DFT results

crystal, space group, system, method, result
Y2TaNbO8, #5, "N_{O} (site 2 of 4), 6.25% N", GGA-PBE, calculated largest E_g near the Fermi energy 2.582 eV; calculated HOMO-LUMO gap 0.686 eV
Bi2Sb2S3Te3, Cm, -, rev-vdW-DF2, atomic volume 29.2 Å3/atom